First-principles data

monoclinic Li2WO3(TeO3) (P2_1/c) was studied in r2SCAN+rVV10, where its lattice parameter a equals 5.366 Å, its unit cell dimension b equals 12.821 Å, its c-axis lattice parameter equals 8.461 Å and its beta equals 124.90 degrees.

cubic GdIn3 (Pm-3m) was studied in revPBE, where its lattice parameter a equals 4.719 Å. Experimentally, it has a = 4.61 Å (AuCu3 type, X-ray diffraction).

chalcopyrite CdSiAs2 (I-42d) was studied in B3LYP, where its lattice parameter a equals 5.991 Å and its c-axis lattice parameter equals 11.175 Å. As measured, it has a = 5.883 Å (chalcopyrite, 298 K).

Within rVV10, Rh2FeSn (I4/mmm) is found to have a lattice parameter a of 4.176 Å and a c-axis lattice parameter of 7.143 Å. Experiment gives it a = 4.15, c = 6.912 Å (tetragonally distorted Heusler, 293 K).